Simulation summary

1. AuPt$_5$ (space group P4/mmm, #123): DFT-r2SCAN reflectance at a wavelength of 450 nm 67 %, reflectance at a wavelength of 550 nm 73 %, reflectance at a wavelength of 633 nm 75 %, reflectance at a wavelength of 650 nm 76 %
2. Pd$_3$Ca (space group I4/mmm, #139): DFT-r2SCAN C$_{abs}$/V of a small sphere in water (400–700 nm) 17 μm²/μm³, C$_{abs}$/V of a small sphere in water (700–1350 nm) 5.9 μm²/μm³
3. NdMnO3 (space group Pnma): r2SCAN+U (remark: 4f levels left out) computed E$_{gap}$ 0.2 eV
4. Al$_3$AuIrNiZr$_3$ (space group P$\bar{6}$, #174), iridium-193 Mössbauer spectra: DFT-r2SCAN chemical isomer shift of Ir relative to iridium metal 2.08 mm/s
5. Hf6SnSb2 (space group P-62m): DFT-r2SCAN D(E$_F$) with spin-orbit interaction 0.31 per eV per atom
6. ReLiNaCl$_6$ (space group P$\bar{3}$1c, #163): DFT-r2SCAN electron effective mass 11.00 m0
7. AgPt$_8$Y$_3$ (space group R3m, #160): DFT-r2SCAN real part of the dielectric function at 633 nm 5.6, ε$_2$ at 633 nm 22
8. ZrNb2Al4 (space group I4/mmm): DFT-r2SCAN average Bader volume of Zr 16.7 Å^3, average Bader volume of Nb 18.4 Å^3, average Bader volume of Al 17.3 Å^3
9. Cs2AgCuBr4 (space group Fddd): r2SCAN+rVV10 atomic volume 34 Å³/atom
10. AlCuY (space group P$\bar{6}$2m, #189): DFT-r2SCAN 4d orbital population per Y atom (occupied states) 2.2, occupied Y 4d band center relative to the Fermi level -2.10 eV, 3d orbital population per Cu atom (occupied states) 9.7, occupied Cu 3d band center relative to the Fermi level -3.45 eV, 3p orbital population per Al atom (occupied states) 2.5, occupied Al 3p band center relative to the Fermi level -2.51 eV
11. HfRh5As (space group P4/mmm): DFT-r2SCAN D(E$_F$) with spin-orbit interaction 0.65 per eV per atom
12. Ir$_2$Ti$_4$N (space group Fd$\bar{3}$m, #227): DFT-r2SCAN Ti 3d partial density of states at the Fermi level per eV per Ti atom 1.15, Ir 5d partial density of states at the Fermi level per eV per Ir atom 0.55, N 2p partial density of states at the Fermi level per eV per N atom 0.054
13. Al$_2$NiFe (space group P4/mmm, #123): DFT-r2SCAN maximum spin moment within an atomic sphere 1.75 μ_B
14. LiPd2In (space group I4/mmm): DFT-r2SCAN E$_{form}$ -0.6 eV atom⁻¹
15. Bi$_2$CaO$_5$ (space group Pbca, #61): DFT-r2SCAN average Bader volume of Ca 12.3 Å^3, average Bader volume of Bi 17.4 Å^3, average Bader volume of O 15.1 Å^3
16. C$_{12}$H$_{15}$ClO$_3$S (space group C2, #5): r2SCAN+rVV10 electron mass in a direction 3° away from the perpendicular to the b–c plane 0.79 m0, electron m* at 3° relative to the c axis 4.1 m0, electron m* (∥ b) 9.6 m0
17. La$_2$SeS$_2$ (space group Immm, #71): r2SCAN+rVV10 electron effective mass 0.78 m0
18. Er$_2$CuS$_2$O$_{14}$Te$_2$ (space group P$\bar{1}$, #2): r2SCAN+U (remark: 4f levels left out) E above hull 0.0 meV/atom, density ρ 5.68 g/cm^3, total moment (4f moments not included) 0.00 μB per formula unit, E$_{form}$ (SOC) -2.093 eV atom⁻¹
19. V4Mo2Ru3 (space group P-3m1): DFT-r2SCAN spectral extent of optical hyperbolicity 0.00 eV, average interband ε₂ between 800 and 2500 nm 68
20. Mo8Mn (space group I4/mmm): DFT-r2SCAN Mo 4d partial density of states at the Fermi level per eV per Mo atom 0.54, Mn 3d partial density of states at the Fermi level per eV per Mn atom 0.63
21. C$_6$H$_5$N$_5$ (space group Cc, #9): r2SCAN + SOC r²SCAN energy gap with spin-orbit interaction 3.39 eV
22. Co$_4$La$_8$Ca (space group C2/m, #12): DFT-r2SCAN Drude plasma frequency 2.10 eV, root-mean-square Fermi velocity 2.66 ×10⁵ m/s, ρ$_{0λ}$ product 31.7 ×10⁻¹⁶ Ω m², smallest principal plasma frequency 1.69 eV, highest plasma frequency ω$_p$ in any direction 2.49 eV, resistivity × MFP along the best axis 23.2 ×10⁻¹⁶ Ω m²
23. Mg$_2$Na$_3$SbSe$_6$ (space group C2/m, #12): DFT-r2SCAN average Bader volume of Na 9.7 Å^3, average Bader volume of Mg 6.2 Å^3, average Bader volume of Sb 17.6 Å^3, average Bader volume of Se 36.8 Å^3
24. IrMnAgO$_6$ (space group P$\bar{3}$1c, #163): DFT-HSE06 computed E$_{gap}$ 0.0 eV